DFT results

compound & symmetry & theory & remark & formation energy per atom [eV atom⁻¹] \\
\hline
ordered Hf$_{0.5}$Zr$_{0.5}$Au & P4mm & PET-OMAD-S (machine-learned potential) & - & -0.57 \\
InAl$_{3}$AsBi$_{3}$ & R3m & PET-OMAD-S (machine-learned potential) & - & 0.03 \\
Ga$_{2}$GeSe & I$\bar{4}$2d & PBEsol+D3 & - & -0.28 \\
TaPt & P4/nmm & mBEEF & - & -0.66 \\
HfTa2N & P4/nmm & r2SCAN+D3(BJ) & - & -0.94 \\
Pt2P3N & P21 & PBEsol & - & -0.45 \\
Lu$_{3}$FeSb & Pm$\bar{3}$m & optB88-vdW & - & -0.19 \\
CaV$_{2}$PdO$_{8}$ & P$\bar{3}$ & r2SCAN & - & -2.13 \\
HfTiZrS6 & #8 & rVV10 & - & -1.60 \\
WMo2Al & Ama2 & SCAN & doubtful: it includes the strain energy of another functional's geometry & -0.20 \\
Pb2Mg2S3Se & Pmm2 & PBEsol & - & -0.78 \\
Cs$_{4}$Mg$_{2}$Pb$_{2}$As$_{3}$P & Fmm2 & HSE06 & - & -0.42 \\